Calculated properties

r²SCAN run on Ba₂Nb₅O₉ in P4/mmm, #123, point defect Na_Ba, 1 of 4 replaced finished: DOS within ~0.4 eV of EF = 0.171 states/eV per atom
r²SCAN run on GePd₅Sn in P4/mmm, #123 finished: DOS within ~0.4 eV of EF = 0.206 states/eV per atom
PBEsol run on CuNbPt in P6̄m2, #187, point defect V_Cu (q = 0), supercell of 36 atoms finished: DOS within ~0.4 eV of EF = 0.622 states/eV per atom
LDA run on ordered Sr₀.₂₅Ca₀.₇₅Au in P4/mmm, #123 finished: DOS within ~0.4 eV of EF = 0.625 states/eV per atom